Computed values

Within r2SCAN, Ca3In2O6 in No. 26 is found to have an energy to create one oxygen vacancy on a crystal facet of 2.83 eV.
Within r2SCAN+U, MgVO3 in No. 2 (element: O) is found to have an energy to create one oxygen vacancy on a crystal facet of 4.30 eV.